DFT results

Mn8O10Cl3 in No. 1 by r2SCAN+U → theoretical band-gap energy 1.14 eV
NaMoF6 in No. 12 by HSE06 → theoretical band-gap energy 2.22 eV
Ca2MgAu3Ga4 in No. 115 by r2SCAN → theoretical band-gap energy 0.00 eV
TlNpBr6 in C2/m by HSE06 → theoretical band-gap energy 1.75 eV
C7H6BrNO in P212121 by HSE06 → theoretical band-gap energy 3.85 eV
NaAg2AsCl6 in No. 146 by r2SCAN+rVV10 → theoretical band-gap energy 3.16 eV
SrPd4As6 in No. 15 by r2SCAN → theoretical band-gap energy 0.00 eV
Sc2PuBr6 in No. 12 by HSE06 → theoretical band-gap energy 0.58 eV